With RPBE at r2SCAN's lattice, we obtain for the N-Si pair (N_O–Si_Y) in bixbyite yttrium oxide (charge -2, C1 symmetry, local vibrational mode: the highest of 3, mainly a stretch of Si-N) (remark: its lab check passed, but had no case like this) a harmonic wavenumber of 854 1/cm. With r2SCAN+rVV10, we obtain for a C atom (in C4H13MoN2O; bonded to 3 H and N; one of 4 alike) of the adsorbed product of the step O-Mo(NMe2)3* + H2O → O-Mo(NMe2)2(OH)* + HNMe2 (earlier: Mo(NMe2)4 binds at O-H and loses NMe2 as HNMe2) on α-cristobalite SiO2 (101) with silanol number αOH = 4.9 nm⁻² (single silanols) (surface coverage 0.61 nm⁻²) (remark: not fully relaxed in its magnetic state; the product may have lower forms) a minimum C–H bond length of 1.09 angstrom, a maximum C–H bond length of 1.10 angstrom, an internuclear distance of the carbon-nitrogen bond of 1.46 angstrom and a Δz above the uppermost heavy atom of the adsorbate-free surface of 2.7 angstrom. With r2SCAN + one-dimensional multiphonon theory with HSE06 coupling, we obtain for the Si-vacancy pair (Si_Hf–Va_O) in monoclinic hafnium oxide [#14] (oxygen site having 3 hafnium neighbours, mean distance 2.08 Å, excess of spin-up over spin-down worth 0 μB at charge 0 and 1 μB at charge -1) (remark: one vibration describes it poorly; from an extrapolated curve; such values missed their lab check badly, and real capture can be far faster) a direct nonradiative multiphonon electron capture cross section at room temperature, initial charge state 0 of 1.6e-15 cm². Calculations on a C atom (bonded to 2 H and 2 C; one of 2 alike) of intact adsorbed BuNH2 on non-crystalline Si3N4 functionalized with NH2 at 4.3 groups/nm² and NH at 4.3 groups/nm² (surface coverage 0.86 nm⁻²) with r2SCAN ΔSCF on r2SCAN+rVV10 geometries (remark: not checked against measurements; one small patch, and a learned potential made the glass; the surface is metastable, as it has a lower form; a bond of the surface opens) yield a core-level C 1s binding-energy shift (relative to C bonded to 2 H and 2 C in gaseous BuNH2, a mean over 2 such atoms) of -0.41 eV, an initial-state part of the C 1s shift (relative to C bonded to 2 H and 2 C in gaseous BuNH2, a mean over 2 such atoms) of 0.45 eV and a final-state (screening) part of the C 1s shift (relative to C bonded to 2 H and 2 C in gaseous BuNH2, a mean over 2 such atoms) of -0.86 eV. Calculations on the reaction cyclo[CH2CH2CH2CH2CH2CH2]* → cyclo[CH2CH2CH2CH2CH2CH]* + H* on Pt(111) with rev-vdW-DF2 (remark: not checked against measurements) yield a ΔrE for separately adsorbed species of -0.10 eV. With r2SCAN with half a core hole, we obtain for an O atom (neighbours Ga at 1.81 Å (which has 4 O), Zn at 1.90 Å (4 O), Zn at 2.00 Å (3 O); 3.02 Å from the defect) at an O vacancy (charge 0; the missing O was bonded to 2 In, 1 Ga and 1 Zn; nearest metals Zn at 1.4 Å, In at 1.8 Å, In at 2.3 Å, Ga at 2.7 Å and Ga at 3.8 Å) in amorphous In-Ga-Zn oxide (In:Ga:Zn = 2:3:1) (remark: such values missed their lab check; a learned potential made the glass) an O K-edge XAS onset shift vs. the same atom in the defect-free structure of -0.51 eV and a ΔE_centroid (O K-edge XAS, relative to the same atom without the defect) of -0.04 eV. With binary-encounter-Bethe (BEB) theory on G0W0 levels//ωB97X-D3(BJ), we obtain for gaseous Sn(SiH3) (name: (silyl)tin) (remark: not checked against measurements) a total EI cross section (8 eV) of 0.225 Å², a total EI cross section (10 eV) of 1.23 Å², a total EI cross section (12 eV) of 2.28 Å², a total EI cross section (15 eV) of 4.17 Å², a total EI cross section (20 eV) of 6.83 Å² and a total EI cross section (30 eV) of 9.55 Å². With HISS, we obtain for missing O atom with S added, near the boundary of amorphous Al2O3 on amorphous InGaZnO4 (0.7 Å from interface 2 on the amorphous InGaZnO4 side) (remark: one site in one model; a metastable level in HSE06; the passivant doesn't stay bonded at the defect; includes a wider rearrangement of the stack; an unsure charge correction; its depth differs with its charge; the same calculation in HSE06 missed its lab check) a Fermi level above the amorphous InGaZnO4 VBM at which charge states +5 and +4 have equal formation energy of 2.22 eV. With rev-vdW-DF2, we obtain for an ordered monolayer of the phosphonic acid C11H23O3P (R-PO(OH)2 → RPO3H* + ½ H2, R = undec-10-enyl) on bare NiAl(110) (4.33 molecules per nm², 1 per cell) (remark: this kind of calculation missed its lab check; such tilts were far too large) a tilt angle of the tails relative to the surface normal of 37 °. Calculations on chd adsorbed on Si/Ti-terminated Ti5Si3(0001) (chd: 1,3-cyclohexadiene) with detailed balance with unit sticking on r2SCAN+rVV10//rev-vdW-DF2 (remark: the same calculation in rev-vdW-DF2 missed its lab check on binding energies; run without spin, with rev-vdW-DF2's change with spin added; the program warned about an electronic state) yield a log10(kd/s⁻¹) for desorption at 200 °C of -9.5, a log10(kd/s⁻¹) for desorption at 300 °C of -4.6 and a log10(kd/s⁻¹) for desorption at 400 °C of -1.2. With HSE06 on r2SCAN geometries, we obtain for an O atom (bonded to 1 In, 1 Ga and 2 Zn; 2.92 Å from the defect) at an O vacancy holding two H (charge +2; as one H on metal and a hydroxyl; the missing O was bonded to 1 In, 1 Ga and 1 Zn; nearest metals Ga at 2.1 Å, Zn at 2.2 Å, In at 2.7 Å, Ga at 2.8 Å and Zn at 3.1 Å) in amorphous In-Ga-Zn-O (In:Ga:Zn = 1:4:1) (remark: such values missed their lab check; a learned potential made the glass) a NQCC C_Q for ¹⁷O of 1.91 MHz. Calculations on a complex of vanadium incorporated on the Si sublattice and an interstitial F atom in 4H-silicon carbide [#186] (4H polytype, charge -2, spin 1, on the hexagonal site of Si, about Cs symmetry, nucleus: Si with 1 F at 1.86 Å and 4 C at 1.88 to 1.95 Å, 3.08 Å from the atom with the most spin, mean of 2 alike) with r2SCAN on HSE06 geometries (remark: the isotropic part lacks core polarization) yield a ²⁹Si Fermi contact term of -20.0 MHz and a ²⁹Si dipolar hyperfine coupling T (A∥ = a_iso + 2T) of -1.14 MHz.